First-principles data

non-crystalline SiOₓ of composition x = 1.5 (Si44O66 cell), one NH3 molecule by PBE0-D3(BJ) on r²SCAN+rVV10 geometries (remark: not checked against measurements; the glass is a bond-switching model) => median over 5 cells of the minimum solution energy (relative to the free gas, negative if bound) -0.67 eV
amorphous hydrogenated silicon-rich nitride (SiN:H) with 13 atomic percent hydrogen (simulation cell Si52N56H16), one Ar atom by PBE0-D3(BJ) on r²SCAN+rVV10 geometries (remark: not checked against measurements; the glass is a bond-switching model) => median over 5 cells of the minimum solution energy (relative to the free gas, negative if bound) -0.02 eV
As2Se3 (amorphous), one NO molecule by r²SCAN+rVV10 (remark: not checked against measurements; a learned potential made the glass; the search can miss sites where the gas takes an electron or reacts) => median over 5 cells of the minimum solution energy (relative to the free gas, negative if bound) -0.34 eV, dissolution energy at the most favorable site including zero-point energy (referenced to the free gas, negative for binding, median across 5 cells) -0.31 eV
GeSe2 (amorphous), one He atom by rev-vdW-DF2 on r²SCAN+rVV10 geometries (remark: not checked against measurements; a learned potential made the glass) => median over 5 cells of the minimum solution energy (relative to the free gas, negative if bound) -0.03 eV
Na2Si2O5 (amorphous), one triplet O2 molecule by rev-vdW-DF2 on r²SCAN+rVV10 geometries (remark: not checked against measurements; a learned potential made the glass; the search can miss sites where the gas takes an electron or reacts) => median over 5 cells of the minimum solution energy (relative to the free gas, negative if bound) -0.02 eV
hydrogenated amorphous Si network (H12Si108) in which 10% of the atoms are H, one Xe atom by r²SCAN+rVV10 (remark: not checked against measurements; a learned potential made the glass) => median over 5 cells of the minimum solution energy (relative to the free gas, negative if bound) 0.41 eV, dissolution energy at the most favorable site including zero-point energy (referenced to the free gas, negative for binding, median across 5 cells) 0.43 eV
TiSi2O6 (amorphous), one NH3 molecule by r²SCAN+rVV10 (remark: not checked against measurements; a learned potential made the glass; in some cells counted from a lower form of the glass) => median over 5 cells of the minimum solution energy (relative to the free gas, negative if bound) -1.26 eV, dissolution energy at the most favorable site including zero-point energy (referenced to the free gas, negative for binding, median across 5 cells) -1.13 eV